First-principles data

PBE run on orthorhombic SnPbGe2 in Pmm2, uniaxial [001] strain of -1.6% finished: electronic density of states near the Fermi level (within about 0.2 eV) = 0.191 states/eV per atom, strain energy = 0.996 meV per atom, stress along the uniaxial loading direction (positive for tension) = -0.495 GPa
LDA (VWN) run on PtPdNi2Ge4 in Pm finished: electronic density of states near the Fermi level (within about 0.2 eV) = 0.286 states/eV per atom
GFN1-xTB (tight binding) run on trigonal TiPt2Se6 in P-3m1, (0001) in-plane biaxial strain of +1.2% finished: electronic density of states near the Fermi level (within about 0.2 eV) = 0.876 states/eV per atom, strain energy = 1.566 meV per atom, average in-plane normal stress (+ tensile, − compressive) = 1.128 GPa
PBE run on trigonal La2Au2GeIn in P3m1 finished: electronic density of states near the Fermi level (within about 0.2 eV) = 0.661 states/eV per atom
revTPSS run on monoclinic WTi3Si2Ta2 in Pm finished: electronic density of states near the Fermi level (within about 0.2 eV) = 1.212 states/eV per atom
PBE run on RuCoAl2 in Fm-3m, -2.4% uniaxial strain along [111] finished: electronic density of states near the Fermi level (within about 0.2 eV) = 0.506 states/eV per atom, Fermi-surface average of vF = 4.714 10⁵ m/s, strain energy = 7.481 meV per atom, stress along the uniaxial loading direction (positive for tension) = -8.171 GPa
PBEsol run on hexagonal YRu3Si2 in P6/mmm finished: electronic density of states near the Fermi level (within about 0.2 eV) = 0.914 states/eV per atom
PBEsol run on monoclinic Nb2Mo2CN3 in P2/m finished: electronic density of states near the Fermi level (within about 0.2 eV) = 0.272 states/eV per atom
PBEsol run on cubic AgCu2In in F-43m, P = 8 GPa finished: electronic density of states near the Fermi level (within about 0.2 eV) = 0.256 states/eV per atom, Fermi-surface average of vF = 13.09 10⁵ m/s
PBE run on trigonal CeOTe in P3m1, (11-20) in-plane biaxial strain of -1.6% (remark: doubtful) finished: electronic density of states near the Fermi level (within about 0.2 eV) = 0.733 states/eV per atom, spin polarisation in the vicinity of the Fermi level = 26.86 %
PBEsol run on CuTe in F-43m finished: electronic density of states near the Fermi level (within about 0.2 eV) = 0.718 states/eV per atom, Fermi-surface average of vF = 6.431 10⁵ m/s, modulus of rigidity (Hill average) = 6.79 GPa, Young's modulus E in the Hill approximation = 19.69 GPa, stiffness matrix element C11 = 69.52 GPa, stiffness matrix element C12 = 63.52 GPa
optB88-vdW run on trigonal RuCo2Si6 in P-3m1, (11-20) in-plane biaxial strain of -1% finished: electronic density of states near the Fermi level (within about 0.2 eV) = 0.352 states/eV per atom